Relaxed structures from a DFT study of Cd on Ga's site next to Sn on Ga's site in GaN (P63mc)

They can include metastable forms, forms that only their symmetry keeps from distorting, and reference structures, such as a clean host or a free molecule. Many lattices were held, and may come from another functional. Learned potentials proposed many of the starting structures, and made any amorphous part.

A supercell with the defect (1 Cd, 76 Ga, 78 N and 1 Sn atoms), relaxed in r2SCAN:
156
Lattice="11.1438 -2.7574 5.1846 -1.592 -8.2721 10.3692 6.3679 -5.5148 -10.3692" pbc="T T T"
N 7.96 -6.441 -8.398
Ga 6.36 -7.345 -7.772
N 9.54 -7.355 -5.821
N 12.688 -7.356 -5.827
N 6.363 -7.348 -5.821
N 4.756 -4.612 -5.781
Ga 6.376 -9.183 -5.198
Ga 4.77 -6.443 -5.169
Ga 7.956 -6.439 -5.17
Ga 11.124 -6.434 -5.181
N 6.385 -9.188 -3.253
N 9.57 -9.179 -3.235
N 12.739 -9.189 -3.237
N 15.916 -9.191 -3.233
N 4.775 -6.45 -3.219
N 7.962 -6.437 -3.222
N 11.143 -6.432 -3.231
N 3.184 -3.698 -3.224
N 6.365 -3.679 -3.235
Ga 7.982 -10.062 -2.587
Ga 11.155 -10.104 -2.592
Ga 14.329 -10.107 -2.597
Ga 4.754 -10.029 -2.602
Ga 6.372 -7.352 -2.582
Ga 12.736 -7.352 -2.595
Ga 15.909 -7.361 -2.551
Ga 9.556 -7.344 -2.587
Ga 4.785 -4.609 -2.594
Ga 7.957 -4.594 -2.598
N 4.78 -9.89 -0.717
N 11.139 -4.606 -0.652
N 6.556 -12.975 -0.615
N 7.964 -10.112 -0.638
N 11.148 -10.108 -0.639
N 14.324 -10.106 -0.645
N 9.554 -7.354 -0.637
N 12.733 -7.351 -0.64
N 3.16 -7.314 -0.634
N 6.393 -7.321 -0.635
N 4.786 -4.603 -0.642
N 7.965 -4.586 -0.646
N 3.204 -1.874 -0.635
Ga 8.022 -11.942 0.036
Ga 11.17 -11.943 0.008
Ga 14.325 -11.939 -0.013
Ga 3.179 -9.159 -0.005
Ga 6.375 -9.16 0.002
Ga 9.557 -9.189 0.005
Ga 12.737 -9.187 0.001
Ga 4.78 -6.438 -0.005
Ga 7.97 -6.418 0.002
Ga 11.143 -6.442 -0.002
Ga 14.323 -6.443 0.01
Ga 3.197 -3.7 0.002
Ga 6.371 -3.679 -0.003
Ga 1.614 -0.977 0.033
Cd 4.731 -11.925 0.051
N 14.299 -11.927 1.929
N 4.779 -6.436 1.95
N 9.552 -3.692 1.928
N 9.539 -14.703 1.951
N 7.965 -11.95 1.975
N 11.141 -11.945 1.958
N 3.189 -9.19 1.953
N 6.368 -9.193 1.958
N 9.546 -9.199 1.956
N 12.726 -9.189 1.952
N 11.136 -6.455 1.951
N 1.588 -6.431 1.963
N 7.962 -6.436 1.953
N 3.189 -3.68 1.952
N 6.368 -3.676 1.95
N 4.775 -11.95 2.211
Ga 6.375 -12.874 2.635
Ga 9.556 -12.869 2.604
Ga 12.73 -12.865 2.595
Ga 4.777 -10.1 2.635
Ga 7.953 -10.112 2.603
Ga 11.139 -10.111 2.598
Ga 14.314 -10.101 2.601
Ga 3.189 -7.356 2.58
Ga 6.369 -7.357 2.59
Ga 9.541 -7.366 2.595
Ga 12.73 -7.36 2.601
Ga 1.593 -4.585 2.58
Ga 4.778 -4.6 2.589
Ga 7.953 -4.601 2.594
Ga 11.108 -4.635 2.595
Ga 3.183 -1.843 2.599
Ga 6.349 -1.838 2.593
N 14.136 -15.734 4.465
N 12.736 -12.868 4.547
N 1.604 -10.121 4.538
N 3.193 -7.356 4.535
N 6.365 -7.364 4.544
N 9.55 -7.359 4.548
N 1.597 -4.583 4.53
N 4.772 -4.601 4.542
N 7.937 -4.632 4.542
N 11.141 -4.593 4.543
N 6.387 -12.879 4.589
N 9.555 -12.866 4.555
N 4.773 -10.092 4.591
N 7.957 -10.11 4.556
N 11.139 -10.11 4.552
N 12.728 -7.344 4.551
Ga 1.62 -6.415 5.13
Ga 12.7 -14.719 5.178
Ga 4.774 -11.953 5.168
Ga 11.148 -11.951 5.189
Ga 7.965 -11.949 5.197
Ga 3.181 -9.187 5.194
Ga 6.368 -9.191 5.199
Ga 9.549 -9.195 5.19
Ga 12.722 -9.179 5.191
Ga 4.785 -6.436 5.177
Ga 7.951 -6.449 5.183
Ga 11.137 -6.433 5.185
Ga 3.191 -3.673 5.18
Ga 6.365 -3.679 5.176
Ga 9.521 -3.694 5.18
N 12.734 -14.712 7.137
N 7.963 -11.945 7.147
N 11.149 -11.948 7.147
N 3.173 -9.186 7.148
N 6.369 -9.189 7.148
N 9.554 -9.19 7.146
N 1.684 -6.381 7.089
N 4.798 -6.427 7.129
N 7.965 -6.434 7.135
N 11.144 -6.427 7.135
Ga 9.551 -12.87 7.767
Ga 12.75 -12.877 7.764
Ga 1.618 -10.156 7.792
Ga 4.777 -10.118 7.771
Ga 7.958 -10.11 7.774
Ga 11.144 -10.111 7.777
Sn 0.012 -7.359 7.756
Ga 3.241 -7.353 7.79
Ga 6.381 -7.351 7.775
Ga 9.555 -7.345 7.768
N 4.773 -10.114 9.722
N 7.954 -10.109 9.726
N 3.23 -7.352 9.733
N 6.379 -7.35 9.72
N 9.556 -7.34 9.721
N 11.144 -10.11 9.756
Ga 11.146 -11.982 10.313
Ga 9.529 -9.173 10.33
Ga 7.961 -11.952 10.353
Ga 3.187 -9.194 10.371
Ga 6.355 -9.186 10.354
N 11.142 -12.054 12.274
N 6.33 -9.177 12.295
N 9.467 -9.142 12.3
Ga 7.876 -10.131 12.948
